Computed values

compound; space group; system; method; remark; result
CrMg2SrN4; Pmn2_1; -; SevenNet-0 (machine-learned potential); -; lowest q = 0 optical phonon frequency ν_opt (minus sign if imaginary) 62.76 cm⁻¹
Ag3Sn; I4/mmm; (100) surface, 4.2 Å film; MS0; doubtful: the k-mesh, or the interpolation on it, may be too coarse; density of states within about 0.2 eV of the Fermi energy 0.470 states/eV per atom